Calculated properties

formula; symmetry; functional; E_f [eV per atom]
orthorhombic SrCu2TiS4; #17; r2SCAN+rVV10; -1.29
fergusonite cerium niobate; -; r2SCAN; -3.39
GdLuGaAlO6; I41/a; HSE06; -3.12
rhombohedral LiSbTeO6; #146; r2SCAN; -1.43
cubic Fe4AlSi3; #229; r2SCAN; -0.29
rhombohedral Li6LaSb3; #166; r2SCAN; -0.91
orthorhombic LiGeO2F; #61; r2SCAN+rVV10; -2.33
Zr3In; Pm-3n; r2SCAN; -0.28
monoclinic La2AlVO6; #12; r2SCAN+U; -3.48
triclinic Ba2Sr6AlV3O16; #2; r2SCAN+U; -3.03
triclinic Cs7CaTe5F23; #2; r2SCAN+rVV10; -2.59
Zr2Ag2Al; P4/mbm; r2SCAN; -0.08
Be2SiC2; P-4m2; r2SCAN; -0.25
BAs3N; P1; r2SCAN; -0.52
hexagonal HfNiPd2; #194; r2SCAN; -0.71
rhombohedral Cs2LiGe3As; #160; HSE06; -0.33